According to SevenNet-0 (machine-learned potential), MnCo3 in No. 166 (-1.5% biaxial strain in the (0001) plane, other dimensions held) has an energy relative to the unstrained cell of 7.441 meV/atom and a mean in-plane stress, positive in tension of -8.655 GPa. At the WC level, MgZnTi2O6 in No. 146 (-0.5% biaxial strain in the (0001) plane) (remark: doubtful: it includes the strain energy of another functional's geometry) shows an energy relative to the unstrained cell of -1.185 meV/atom. According to MACE-MPA-0 (machine-learned potential), β-FeB (+1% biaxial strain in the (001) plane) has an energy relative to the unstrained cell of 2.229 meV/atom and a mean in-plane stress, positive in tension of 4.462 GPa. According to SevenNet-l3i5 (machine-learned potential), ScYAl2O6 in No. 164 (+1.6% biaxial strain in the (11-20) plane, other dimensions held) has an energy relative to the unstrained cell of 7.155 meV/atom and a mean in-plane stress, positive in tension of 6.136 GPa. At the GGA-PBEsol level, SiGe15 in No. 156 (+1% biaxial strain in the (0001) plane) (remark: doubtful) shows an energy relative to the unstrained cell of 2.269 meV/atom. At the PET-OMAD-S (machine-learned potential) level, MnP-type NiSi in Pnma (+1% biaxial strain in the (001) plane) shows an energy relative to the unstrained cell of 1.993 meV/atom and a mean in-plane stress, positive in tension of 2.668 GPa. At the GGA-PBEsol level, PbZnSnSe4 in No. 82 (+1% uniaxial strain along [001]) shows an energy relative to the unstrained cell of 0.158 meV/atom and a uniaxial stress, positive in tension of 0.211 GPa. At the PET-OMat-S (machine-learned potential) level, half-Heusler TaFeSb in F-43m (+1% biaxial strain in the (001) plane) shows an energy relative to the unstrained cell of 3.850 meV/atom and a mean in-plane stress, positive in tension of 3.518 GPa. At the PET-OMat-S (machine-learned potential) level, ZnCd2Hg3S3Te3 in No. 8 (-0.5% biaxial strain in the (001) plane) shows an energy relative to the unstrained cell of 0.366 meV/atom and a mean in-plane stress, positive in tension of -0.391 GPa. At the GGA-PBE level, AlIn3O6 in No. 146 (-2.4% biaxial strain in the (11-20) plane, other dimensions held) (remark: doubtful) shows an energy relative to the unstrained cell of 17.25 meV/atom. At the MACE-MPA-0 (machine-learned potential) level, CoNi4Si10 in No. 87 (-2% biaxial strain in the (001) plane) shows an energy relative to the unstrained cell of 6.388 meV/atom and a mean in-plane stress, positive in tension of -3.874 GPa. At the GGA-PBE level, NaLiSbNbS6 in R3 (+4.5% uniaxial strain along [0001], other dimensions held) shows an energy relative to the unstrained cell of 3.509 meV/atom and a uniaxial stress, positive in tension of 1.020 GPa. According to SevenNet-l3i5 (machine-learned potential), Nb4InC3 in No. 194 (-1.6% uniaxial strain along [0001]) has an energy relative to the unstrained cell of 3.146 meV/atom and a uniaxial stress, positive in tension of -4.617 GPa. At the SevenNet-0 (machine-learned potential) level, BaCaTi2O6 in No. 225 (+0.75% biaxial strain in the (111) plane) shows an energy relative to the unstrained cell of 1.451 meV/atom and a mean in-plane stress, positive in tension of 2.466 GPa. According to GFN1-xTB (tight binding), ScIn7N8 in No. 12 (-3% uniaxial strain along [001], other dimensions held) has an energy relative to the unstrained cell of 8.656 meV/atom and a uniaxial stress, positive in tension of -8.437 GPa. At the PET-OMat-S (machine-learned potential) level, a sheet of InGaSe2 (+1.2% biaxial strain in its plane) shows an energy relative to the unstrained cell of 2.132 meV/atom and a mean in-plane stress, positive in tension of 0.821 N/m. At the DFT-LDA level, a sheet of HfZrSe4 (+3% biaxial strain in its plane) shows an energy relative to the unstrained cell of 17.41 meV/atom and a mean in-plane stress, positive in tension of 2.308 N/m. At the PET-OMat-S (machine-learned potential) level, α-GeTe (+1.6% biaxial strain in the (11-20) plane, other dimensions held) shows an energy relative to the unstrained cell of 2.965 meV/atom and a mean in-plane stress, positive in tension of 1.022 GPa. According to BLYP, CdSiMoO6 in No. 149 (+3.6% uniaxial strain along [1-100]) has an energy relative to the unstrained cell of 7.901 meV/atom and a uniaxial stress, positive in tension of 5.754 GPa. According to SevenNet-0 (machine-learned potential), Sr3HfTi2O9 in No. 123 (-1.2% uniaxial strain along [001]) has an energy relative to the unstrained cell of 1.634 meV/atom and a uniaxial stress, positive in tension of -3.435 GPa. At the Stillinger-Weber (force field) level, Cd2Zn4S3Te3 in Cm (+1% biaxial strain in the (001) plane) shows an energy relative to the unstrained cell of 1.673 meV/atom and a mean in-plane stress, positive in tension of 1.045 GPa. At the r²SCAN level, HgZnSTe in No. 156 (+1.5% biaxial strain in the (0001) plane) shows an energy relative to the unstrained cell of 3.624 meV/atom and a mean in-plane stress, positive in tension of 1.447 GPa. According to GFN1-xTB (tight binding), 2H-AlP (+2% uniaxial strain along [1-100]) has an energy relative to the unstrained cell of 2.661 meV/atom and a uniaxial stress, positive in tension of 1.978 GPa. At the PET-OMat-S (machine-learned potential) level, Zn3WN4 in No. 31 (-3.6% biaxial strain in the (100) plane) shows an energy relative to the unstrained cell of 23.52 meV/atom and a mean in-plane stress, positive in tension of -8.085 GPa. At the PET-OMat-S (machine-learned potential) level, Ga3P2As in Cc (-3% biaxial strain in the (001) plane, other dimensions held) shows an energy relative to the unstrained cell of 23.54 meV/atom and a mean in-plane stress, positive in tension of -6.112 GPa. At the PET-OMat-S (machine-learned potential) level, Ni5AuSn2 in No. 38 (-4.5% uniaxial strain along [010]) shows an energy relative to the unstrained cell of 14.76 meV/atom and a uniaxial stress, positive in tension of -8.192 GPa. At the PET-OMat-S (machine-learned potential) level, HfZrN2 in P-6m2 (-0.8% biaxial strain in the (0001) plane) shows an energy relative to the unstrained cell of 2.596 meV/atom and a mean in-plane stress, positive in tension of -4.395 GPa. According to GGA-PBE, CdHgS2 in No. 156 (+2% uniaxial strain along [0001], other dimensions held) has an energy relative to the unstrained cell of 2.755 meV/atom and a uniaxial stress, positive in tension of 1.659 GPa. At the PBEsol+D3(BJ) level, Cd2SSe in No. 187 (-1.2% biaxial strain in the (0001) plane) shows an energy relative to the unstrained cell of 2.384 meV/atom and a mean in-plane stress, positive in tension of -1.550 GPa. According to non-SCC DFTB (tight binding), alpha-quartz SiO2 in No. 152 (+2% biaxial strain in the (0001) plane) has an energy relative to the unstrained cell of 2.231 meV/atom and a mean in-plane stress, positive in tension of 1.399 GPa. According to PET-OMAD-S (machine-learned potential), orthorhombic PtSi in No. 62 (+3% uniaxial strain along [100]) has an energy relative to the unstrained cell of 5.244 meV/atom and a uniaxial stress, positive in tension of 3.772 GPa. At the AM05 level, Ti6BSi2 in No. 189 (+4.5% shear strain between [1-100] and [0001]) (remark: doubtful: it includes the strain energy of another functional's geometry) shows an energy relative to the unstrained cell of 10.78 meV/atom.